## YCoGa [Pnma], double counting: fixed, bands: pbesol, kelvin: 600
PBEsol+DMFT at 600 K with a fixed double counting results
magnetic-ion character at the poorer band edge in DMFT, set to 0 if gapless or if a wide band determines the gap: 0.00 %

## rhombohedral Y<sub>2</sub>Fe<sub>3</sub>Ru [No. 166], double counting: fixed, bands: r2scan, kelvin: 600
r2SCAN+DMFT at 600 K with a fixed double counting results
magnetic-ion character at the poorer band edge in DMFT, set to 0 if gapless or if a wide band determines the gap: 0.00 %

## SrMnZr2O6 [R3], double counting: following, bands: pbesol, kelvin: 600
PBEsol+DMFT at 600 K results
magnetic-ion character at the poorer band edge in DMFT, set to 0 if gapless or if a wide band determines the gap: 1 %
average long-lived magnetic moment of the Mn atoms from DMFT: 4.86 μ_B

## cubic La<sub>4</sub>Co<sub>3</sub>GeC<sub>3</sub> [No. 223], double counting: fixed, bands: pbesol, kelvin: 600
PBEsol+DMFT at 600 K with a fixed double counting results
magnetic-ion character at the poorer band edge in DMFT, set to 0 if gapless or if a wide band determines the gap: 0.00 %